Q: What does ωB97M(2)//PBE0-D3(BJ) give for the gas-phase reaction [GaH2(SH)]2 → 2 GaH2(SH) (remark: not checked against measurements)?
A: The enthalpy of dissociation at 298 K is 122.6 kJ mol⁻¹.

Q: What does r²SCAN-D4//PBE0-D3(BJ) give for the gas-phase reaction Ta2F10 → 2 TaF5 (remark: not checked against measurements)?
A: The ΔH_diss(298 K) is 100.7 kJ mol⁻¹.

Task: estimate the PBE0-D3(BJ) result for the gas-phase reaction [ZnCl(SH)]2 → 2 ZnCl(SH) (remark: not checked against measurements).
Answer: enthalpy of dissociation at 298 K 103.1 kJ mol⁻¹ and reaction entropy at a temperature of 298 K and a pressure of 1 bar 172 J/(mol K)

Task: estimate the r²SCAN-D4//PBE0-D3(BJ) result for the gas-phase reaction [V(NEtMe)4]2 → 2 V(NEtMe)4 (remark: not checked against measurements; a ground state's spin is unsure; the dimer is a loose pair).
Answer: enthalpy of dissociation at 298 K 17.0 kJ mol⁻¹

Q: What does r²SCAN-D4//PBE0-D3(BJ) give for the gas-phase reaction [Sc(SiH3)3]2 → 2 Sc(SiH3)3 (remark: not checked against measurements)?
A: The enthalpy of dissociation at 298 K is 370.1 kJ mol⁻¹.

Task: estimate the r²SCAN+rVV10//PBE0-D3(BJ) result for the gas-phase reaction Mo2Br8 → 2 MoBr4 (remark: not checked against measurements; a ground state's spin is unsure).
Answer: ΔH_diss(298 K) 38.2 kJ mol⁻¹

Task: estimate the r²SCAN-D4//PBE0-D3(BJ) result for the gas-phase reaction [CdBr2]2 → 2 CdBr2 (remark: not checked against measurements).
Answer: enthalpy of dissociation at 298 K 89.5 kJ mol⁻¹

Q: What does ωB97M-V//PBE0-D3(BJ) give for the gas-phase reaction [Zn(OtBu)2]2 → 2 Zn(OtBu)2 (remark: not checked against measurements)?
A: The enthalpy of dissociation at 298 K is 180.0 kJ mol⁻¹, the Gibbs free energy of reaction at 298 K and 1 bar is 116 kJ mol⁻¹, the Gibbs free energy of reaction at 500 K and 1 bar is 70 kJ mol⁻¹ and the Gibbs free energy of reaction at 700 K and 1 bar is 25 kJ mol⁻¹.

Q: What does r²SCAN-D4//PBE0-D3(BJ) give for the gas-phase reaction [InEtCl2]2 → 2 InEtCl2?
A: The enthalpy of dissociation at 298 K is 138.7 kJ mol⁻¹.

Task: estimate the r²SCAN-D4//PBE0-D3(BJ) result for the gas-phase reaction [BaI2]2 → 2 BaI2 (remark: not checked against measurements).
Answer: enthalpy of dissociation at 298 K 204.0 kJ mol⁻¹

Task: estimate the r²SCAN-D4//PBE0-D3(BJ) result for the gas-phase reaction [BeCl2]2 → 2 BeCl2 (remark: not checked against measurements).
Answer: enthalpy of dissociation at 298 K 106.6 kJ mol⁻¹

Task: estimate the ωB97M-V//PBE0-D3(BJ) result for the gas-phase reaction [GaCl2(SH)]2 → 2 GaCl2(SH) (remark: not checked against measurements).
Answer: enthalpy of dissociation at 298 K 119.9 kJ mol⁻¹, Gibbs free energy of reaction at 298 K and 1 bar 60 kJ mol⁻¹, Gibbs free energy of reaction at 500 K and 1 bar 16 kJ mol⁻¹ and Gibbs free energy of reaction at 700 K and 1 bar -27 kJ mol⁻¹

Task: estimate the r²SCAN-D4//PBE0-D3(BJ) result for the gas-phase reaction [Hf(SiH3)4]2 → 2 Hf(SiH3)4 (remark: not checked against measurements).
Answer: enthalpy of dissociation at 298 K 476.0 kJ mol⁻¹

Task: estimate the CCSD(T)//PBE0-D3(BJ) result for the gas-phase reaction [SrF2]2 → 2 SrF2 (remark: not checked against measurements).
Answer: enthalpy of dissociation at 298 K 293.1 kJ mol⁻¹

Q: What does ωB97M(2)//PBE0-D3(BJ) give for the gas-phase reaction [Ag(NEt2)]2 → 2 Ag(NEt2) (remark: not checked against measurements)?
A: The enthalpy of dissociation at 298 K is 215.8 kJ mol⁻¹.

Q: What does PBE0-D3(BJ) give for the gas-phase reaction [AlCl2(OMe)]2 → 2 AlCl2(OMe) (remark: not checked against measurements)?
A: The enthalpy of dissociation at 298 K is 287.6 kJ mol⁻¹ and the reaction entropy at a temperature of 298 K and a pressure of 1 bar is 212 J/(mol K).

Q: What does ωB97M(2)//PBE0-D3(BJ) give for the gas-phase reaction [TiF4]2 → 2 TiF4 (remark: not checked against measurements)?
A: The enthalpy of dissociation at 298 K is 37.6 kJ mol⁻¹.

Q: What does ωB97M-V//PBE0-D3(BJ) give for the gas-phase reaction [AlH3]2 → 2 AlH3 (remark: not checked against measurements)?
A: The enthalpy of dissociation at 298 K is 140.9 kJ mol⁻¹, the Gibbs free energy of reaction at 298 K and 1 bar is 99 kJ mol⁻¹, the Gibbs free energy of reaction at 500 K and 1 bar is 71 kJ mol⁻¹ and the Gibbs free energy of reaction at 700 K and 1 bar is 44 kJ mol⁻¹.

Task: estimate the ωB97M-V//PBE0-D3(BJ) result for the gas-phase reaction [Ga(SH)3]2 → 2 Ga(SH)3 (remark: not checked against measurements).
Answer: enthalpy of dissociation at 298 K 88.3 kJ mol⁻¹, Gibbs free energy of reaction at 298 K and 1 bar 38 kJ mol⁻¹, Gibbs free energy of reaction at 500 K and 1 bar 0.0 kJ mol⁻¹ and Gibbs free energy of reaction at 700 K and 1 bar -37 kJ mol⁻¹

Task: estimate the CCSD(T)//PBE0-D3(BJ) result for the gas-phase reaction Nb3F15 → 3 NbF5 (remark: not checked against measurements).
Answer: ΔH_diss(298 K) 208.9 kJ mol⁻¹

Q: What does ωB97M(2)//PBE0-D3(BJ) give for the gas-phase reaction Mo2O4Br4 → 2 MoO2Br2 (remark: not checked against measurements)?
A: The ΔH_diss(298 K) is 25.2 kJ mol⁻¹.

Task: estimate the CCSD(T)//PBE0-D3(BJ) result for the gas-phase reaction [CaCl2]2 → 2 CaCl2 (remark: not checked against measurements).
Answer: enthalpy of dissociation at 298 K 221.9 kJ mol⁻¹

Q: What does ωB97M-V//PBE0-D3(BJ) give for the gas-phase reaction Ta2(CH3O)10 → 2 Ta(CH3O)5 (remark: not checked against measurements)?
A: The ΔH_diss(298 K) is 163.6 kJ mol⁻¹.

Task: estimate the ωB97M-V//PBE0-D3(BJ) result for the gas-phase reaction [AlH2(OiPr)]2 → 2 AlH2(OiPr) (remark: not checked against measurements).
Answer: enthalpy of dissociation at 298 K 253.8 kJ mol⁻¹, Gibbs free energy of reaction at 298 K and 1 bar 190 kJ mol⁻¹, Gibbs free energy of reaction at 500 K and 1 bar 146 kJ mol⁻¹ and Gibbs free energy of reaction at 700 K and 1 bar 102 kJ mol⁻¹